Ba7AlBi2O2 in I4/mmm
functional: MACE-MPA-0 (machine-learned potential)
single-crystal elastic constant C44: 13.46 GPa
isotropic Poisson ratio (VRH): 0.277
polycrystalline longitudinal sound velocity: 3.114 km s⁻¹
transverse acoustic velocity vT in polycrystalline form: 1.728 km s⁻¹
ΘD (elastic): 173.6 K

ScIrCoB₂ in I4̄m2
functional: MACE-MPA-0 (machine-learned potential)
single-crystal elastic constant C44: 109.0 GPa
isotropic Poisson ratio (VRH): 0.255
polycrystalline longitudinal sound velocity: 5.940 km s⁻¹
transverse acoustic velocity vT in polycrystalline form: 3.404 km s⁻¹
ΘD (elastic): 503.6 K

ScInAl₂O₆ in P3̄m1
functional: MACE-MPA-0 (machine-learned potential)
single-crystal elastic constant C44: 125.4 GPa
isotropic Poisson ratio (VRH): 0.283
polycrystalline longitudinal sound velocity: 8.159 km s⁻¹
transverse acoustic velocity vT in polycrystalline form: 4.487 km s⁻¹
ΘD (elastic): 670.8 K

CaPbTeO₆ in P312, with the lattice vectors of SrPbTeO₆
functional: MACE-MPA-0 (machine-learned potential)
single-crystal elastic constant C44: 15.44 GPa
isotropic Poisson ratio (VRH): 0.295
polycrystalline longitudinal sound velocity: 4.199 km s⁻¹
transverse acoustic velocity vT in polycrystalline form: 2.263 km s⁻¹
ΘD (elastic): 298.3 K

Sc3Rh4Zn in R-3m
functional: PET-OMat-S (machine-learned potential)
single-crystal elastic constant C44: 55.69 GPa
isotropic Poisson ratio (VRH): 0.316
polycrystalline longitudinal sound velocity: 5.248 km s⁻¹
transverse acoustic velocity vT in polycrystalline form: 2.720 km s⁻¹
ΘD (elastic): 359.8 K

Ca₄AsS₂Cl in I4/mmm
functional: PET-OMAD-S (machine-learned potential)
single-crystal elastic constant C44: 25.26 GPa
isotropic Poisson ratio (VRH): 0.234
polycrystalline longitudinal sound velocity: 5.683 km s⁻¹
transverse acoustic velocity vT in polycrystalline form: 3.349 km s⁻¹
ΘD (elastic): 385.5 K

FeRh4AgGa2 in P4/mmm
functional: PET-OMat-S (machine-learned potential)
single-crystal elastic constant C44: 92.14 GPa
isotropic Poisson ratio (VRH): 0.345
polycrystalline longitudinal sound velocity: 5.008 km s⁻¹
transverse acoustic velocity vT in polycrystalline form: 2.436 km s⁻¹
ΘD (elastic): 335.4 K

ScPdAs2 in P4/nmm
functional: PET-OMat-S (machine-learned potential)
single-crystal elastic constant C44: 39.19 GPa
isotropic Poisson ratio (VRH): 0.340
polycrystalline longitudinal sound velocity: 4.462 km s⁻¹
transverse acoustic velocity vT in polycrystalline form: 2.199 km s⁻¹
ΘD (elastic): 280.3 K